- MnIr₇ [Fm3̄m, no. 225], (111) facet: r²SCAN (remark: on the MnIr3 side of (111), next to Ir and Mn) r2SCAN N₂* dissociation barrier 2.45 eV, kinetic barrier to dissociative adsorption of N₂ gas with the r2SCAN meta-GGA 1.82 eV, final-state energy for N₂ dissociation onto adjacent sites (r2SCAN) -0.52 eV, r2SCAN TS energy for N₂ dissociation relative to the gas-phase molecule and clean surface 1.823 eV
- Sr₄AuCd₃ [Pmm2, no. 25], (001) facet: r²SCAN (remark: on the second side of (001), next to Cd and Sr) r2SCAN N₂* dissociation barrier 1.86 eV, kinetic barrier to dissociative adsorption of N₂ gas with the r2SCAN meta-GGA 1.62 eV, final-state energy for N₂ dissociation onto adjacent sites (r2SCAN) 0.70 eV, r2SCAN TS energy for N₂ dissociation relative to the gas-phase molecule and clean surface 1.619 eV
- Cr₃MnAl₂ [P4mm, no. 99], (001) facet: r²SCAN (remark: on the Cr side of (001), next to Cr and Mn) r2SCAN N₂* dissociation barrier 0.36 eV, final-state energy for N₂ dissociation onto adjacent sites (r2SCAN) -3.74 eV, r2SCAN TS energy for N₂ dissociation relative to the gas-phase molecule and clean surface -0.306 eV
- Nb₅Mo [C2/m, no. 12], (010) facet: r²SCAN (remark: on (010), next to Nb) r2SCAN N₂* dissociation barrier 0.91 eV, r2SCAN TS energy for N₂ dissociation relative to the gas-phase molecule and clean surface -2.131 eV, final-state energy for N₂ dissociation onto adjacent sites (r2SCAN) -4.68 eV
- antiperovskite Tm₃InN, (100) facet: r²SCAN (remark: on the Tm2N side of (100), next to In and Tm) r2SCAN N₂* dissociation barrier 1.99 eV, final-state energy for N₂ dissociation onto adjacent sites (r2SCAN) -5.31 eV
- Zr₂InN [P6₃/mmc, no. 194], (0001) facet: r²SCAN (remark: on the Zr side of (0001), next to Zr) r2SCAN N₂* dissociation barrier 0.69 eV, final-state energy for N₂ dissociation onto adjacent sites (r2SCAN) -5.79 eV
- Hf₂Zr₂O [P4/mmm, no. 123], (100) facet: r²SCAN (remark: on the HfZr side of (100), next to Hf and Zr) r2SCAN N₂* dissociation barrier 0.63 eV, final-state energy for N₂ dissociation onto adjacent sites (r2SCAN) -8.17 eV
- Li₂Sm₂Zn₁₅ [R3̄m, no. 166], (0001) facet: r²SCAN (remark: on the SmZn3 side of (0001), next to Sm and Zn) r2SCAN N₂* dissociation barrier 1.70 eV, kinetic barrier to dissociative adsorption of N₂ gas with the r2SCAN meta-GGA 1.26 eV, final-state energy for N₂ dissociation onto adjacent sites (r2SCAN) 0.04 eV, r2SCAN TS energy for N₂ dissociation relative to the gas-phase molecule and clean surface 1.264 eV